Calculated properties

Within DFT (r2SCAN), the (2 1 1) surface plane of Co2B (I4/mcm, tetragonal) is found to have a surface energy of 2.61 J/m².

Within DFT (r2SCAN), the (1 1 -3) surface plane of Ba8Mn8O21 (C2, monoclinic) (remark: may be polar) is found to have a surface energy of 1.09 J/m².

Within r2SCAN+rVV10, the (1 1 0) surface plane of BNO4 (P21/c, monoclinic) is found to have a surface energy of 0.17 J/m².

The (100) surface of CdTiN2 (I41/amd) was studied in DFT (r2SCAN), where its surface energy equals 0.38 J/m².

The (20-1) surface of Li3YMn2Zr2N6 (Cm) was studied in DFT (r2SCAN) (remark: may be polar), where its surface energy equals 0.93 J/m².

Within DFT (r2SCAN), the (1 1 1) surface plane of NaFeO2 (P213, cubic) (remark: perhaps lowered by a distortion) is found to have a surface energy of 0.75 J/m².

The (1 0 3) surface plane of Hf2TaFe8Al (P-4m2, tetragonal) was studied in DFT (r2SCAN), where its surface energy equals 2.53 J/m².

Within r2SCAN+D4, the (3 1 0) surface plane of TeS2 (C2, monoclinic) (remark: may be polar) is found to have a surface energy of 0.22 J/m².

Within DFT (r2SCAN), the (111) surface of Ba2BiNbO6 (Fm-3m) is found to have a surface energy of 0.63 J/m².

Within DFT (r2SCAN), the (2 1 1) surface plane of ordered Rb0.5Li0.5NO3 (P-4m2, tetragonal) (remark: perhaps lowered by a distortion) is found to have a surface energy of 0.10 J/m².

The (1 1 0) surface plane of cubic perovskite CaCoH3 was studied in DFT (r2SCAN) (remark: may be polar), where its surface energy equals 1.41 J/m².

The (210) surface of cubic CsGeI3 (Pm-3m) was studied in DFT (r2SCAN) (remark: perhaps lowered by a distortion), where its surface energy equals 0.09 J/m².

The (01-12) surface of Zr2Ti6CrMn6Fe9 (R-3m) was studied in DFT (r2SCAN), where its surface energy equals 2.30 J/m².

The (1 1 1) surface plane of YPtAuZn (F-43m, cubic) was studied in r2SCAN+rVV10, where its surface energy equals 1.27 J/m².

Within DFT (r2SCAN), the (1 1 -2) surface plane of ZrTi3CrMn3Fe4 (Pm, monoclinic) is found to have a surface energy of 2.35 J/m².

The (10-17) surface plane of AsF5 (R32, rhombohedral) was studied in r2SCAN+rVV10, where its surface energy equals 0.10 J/m².

The (1 1 2) surface plane of Ti2NiB3 (Pmmm, orthorhombic) (non-spin-polarized) was studied in DFT (r2SCAN), where its surface energy equals 2.98 J/m².

Within DFT (r2SCAN), the (11-20) surface plane of YZnON (P3m1, trigonal) is found to have a surface energy of 1.42 J/m².

The (0 0 1) surface plane of BaCaCrF7 (P2/c, monoclinic) was studied in DFT (r2SCAN), where its surface energy equals 0.36 J/m².

Within DFT (r2SCAN), the (1 1 4) surface plane of Ni2Pd5Sb (I4/mmm, tetragonal) is found to have a surface energy of 1.27 J/m².

Within DFT (r2SCAN), the (1 0 0) surface plane of FrK2As (Fm-3m, cubic) (remark: may be polar) is found to have a surface energy of 0.44 J/m².

The (114) surface of Nb2Mn (I4/mmm) (no spin) was studied in DFT (r2SCAN), where its surface energy equals 2.78 J/m².

The (0001) surface plane of Co2Rh (P-3m1, trigonal) was studied in r2SCAN+rVV10, where its surface energy equals 2.37 J/m².

The (1 -1 1) surface plane of LaFe4Al8 (P1, triclinic) was studied in DFT (r2SCAN), where its surface energy equals 1.40 J/m².

Within DFT (r2SCAN), the (10-10) surface plane of WC-type VN is found to have a surface energy of 3.50 J/m².

Within DFT (r2SCAN), the (1 0 0) surface plane of SrCaMnGeO6 (Pc, monoclinic) (remark: may be polar) is found to have a surface energy of 1.33 J/m².

The (10-1) surface of Cd7Cr22S40 (C2) was studied in DFT (r2SCAN) (remark: may be polar), where its surface energy equals 0.74 J/m².

Within DFT (r2SCAN), the (1 1 1) surface plane of Co4H (Pm-3m, cubic) is found to have a surface energy of 1.99 J/m².

Within DFT (r2SCAN), the (1 1 1) surface plane of NaCl-type CoH is found to have a surface energy of 1.66 J/m².

Within DFT (r2SCAN), the (101) surface of Ag2CuAsS4 (I-42m) is found to have a surface energy of 0.30 J/m².

The (001) surface of Fr3KPt2BiSb3 (Pm) was studied in r2SCAN+rVV10, where its surface energy equals 0.25 J/m².

Within DFT (r2SCAN), the (1 0 0) surface plane of Ga2O3 (Pbcn, orthorhombic) is found to have a surface energy of 1.35 J/m².